DFT results

r2SCAN+rVV10 predicts that YSe₂ in P2₁/c, no. 14 (nonmagnetic calculation) has a volume per atom of 23 Å³ per atom.
r2SCAN meta-GGA predicts that BaFeSn in Pmma, no. 51 has a ρ_calc of 5.73 g cm⁻³, an energy above the convex hull of competing phases of 151 meV atom⁻¹, a cohesive energy per atom of 3.73 eV atom⁻¹ and a Fermi-level density of states of 0.42 per eV per atom.
r2SCAN+rVV10 gives Bi₂IrO₅ in P2₁/c, no. 14 a ρ_calc of 11.08 g cm⁻³, an energy above the convex hull of competing phases of 96 meV atom⁻¹, a cohesive energy per atom of 4.49 eV atom⁻¹ and a Fermi-level density of states of 0.30 per eV per atom.
r2SCAN meta-GGA gives MoFe₃Au₃ZnSn in P4mm, no. 99 a formation energy of 0.0 eV atom⁻¹.
r2SCAN+U gives MnOs₂O₆ in P-31m, no. 162 a shear modulus μ of 72 GPa and a tensile modulus of 181 GPa.
PBEsol+DMFT at 600 K with a fixed double counting predicts that Mn₂FeB₂ in P4/mbm, no. 127 (double counting: fixed, bands: pbesol, kelvin: 600) has a magnetic-ion character at the poorer band edge in DMFT, set to 0 if gapless or if a wide band determines the gap of 0.00 %.
r2SCAN meta-GGA gives GeNbO₄ (101) in I4₁md, no. 109 (remark: may be polar) a γ_surf of 0.4 J m⁻².
r2SCAN+rVV10 gives CuVO₂ in R-3m, no. 166 a formation energy of -1.9 eV atom⁻¹.
AFQMC on cohesion (against r2SCAN) gives MoB₂O₆ in C2, no. 5 an auxiliary-field quantum Monte Carlo correction to the cohesive energy of -0.08 eV atom⁻¹.
r2SCAN meta-GGA predicts that α-NaFeO2-type SrHfN2 in R-3m has a ρ_calc of 8.56 g cm⁻³ and a cohesive energy per atom of 6.03 eV atom⁻¹.
r2SCAN+rVV10 predicts that La₂FeS₄ in I-4m2, no. 119 has a largest atomic magnetic moment of 3.24 μ_B, a saturation magnetisation μ_0M_s of 0.00 T, an unsigned degree of spin polarisation at EF of 0.00 % and an E(lowest non-FM order) − E(FM) of -86 meV per magnetic atom.
r2SCAN meta-GGA gives the (100) surface of Fe2Ru2CuGa7 in C2 a γ_surf of 1.2 J m⁻².
r2SCAN+rVV10 predicts that MgAl₂Se₄ (111) in Pm, no. 6 has a γ_surf of 0.5 J m⁻².
r2SCAN meta-GGA gives Ti2Fe2Co2SnGe in P4mm a ρ_calc of 8.17 g cm⁻³, an energy above the convex hull of competing phases of 102 meV atom⁻¹, a cohesive energy per atom of 4.70 eV atom⁻¹ and a Fermi-level density of states of 0.30 per eV per atom.
r2SCAN meta-GGA predicts that La2MgGeO6 in P21/c has a ρ_calc of 6.65 g cm⁻³, an energy above the convex hull of competing phases of -26 meV atom⁻¹ and a cohesive energy per atom of 6.15 eV atom⁻¹.
r2SCAN meta-GGA predicts that vacancy-ordered double perovskite Cs₂SnCl₆ has a ρ_calc of 3.46 g cm⁻³, an energy above the convex hull of competing phases of -85 meV atom⁻¹ and a cohesive energy per atom of 3.18 eV atom⁻¹.
r2SCAN+rVV10 predicts that Hf6O12(O2) in P-1 has a calculated band-gap energy of 2.9 eV.
the learned potential PET-MAD, at its own relaxed structure and not DFT's predicts that CaHfGe in I4/mmm has a volume after relaxation with a machine learning potential of 24.01 Å³ per atom, a formation energy from a machine learning potential at its own optimized geometries of -0.576 eV atom⁻¹ and a formation energy with respect to competing phases, with relaxations and energies from the same ML interatomic potential of 148 meV atom⁻¹.
r2SCAN meta-GGA predicts that Co₂Pd₃ in R-3m, no. 166 has a net magnetic moment μ of 1.0 μ_B/atom.
DFT (PBEsol) predicts that Li₂MgTiCu₂Ga₂ in P-4m2, no. 115 has a formation energy of -0.2 eV atom⁻¹.
r2SCAN meta-GGA predicts that Ti₄Mn₂O in Fd-3m, no. 227 (nonmagnetic calculation) has a formation energy of -0.9 eV atom⁻¹.
r2SCAN meta-GGA gives Fe₂IrB₂ in P4/mbm, no. 127 a net magnetic moment μ of 0.0 μ_B/atom.
r2SCAN meta-GGA gives Cu₃RuO₄ in P2/m, no. 10 a net magnetic moment μ of 0.1 μ_B/atom.
r2SCAN+rVV10 predicts that Ca₆MnBi₃N₂ in I4/mmm, no. 139 has a formation energy of -1.1 eV atom⁻¹.